First-principles data

* monoclinic Na2ZnHfO4 (C2/m): DFT (LDA) (remark: doubtful: it includes the strain energy of another functional's geometry) energy of formation -2.60 eV/atom
* monoclinic In2GaAs3 (Cc): SevenNet-0+D3(BJ) (machine-learned potential) energy of formation -0.21 eV/atom